Computed values

α-cristobalite SiO2(101) with 4.9 single silanols per nm², band of the Si-O stretch of OH bonded to Si (mixed with the bend of OH bonded to Si; motion of the slab's own bonds; 5 modes per cell) at the reacting site before the step O-SiMe3* + ZrCl4 → O-ZrCl3* + SiMe3Cl (earlier: SiMe3(NMe2) binds at O-H and loses NMe2 as HNMe2), 1.6 nm² cell | DFT-PBEsol (remark: not checked against measurements; rough, from few k-points) | IR intensity per cell summed over both in-plane directions 490 km/mol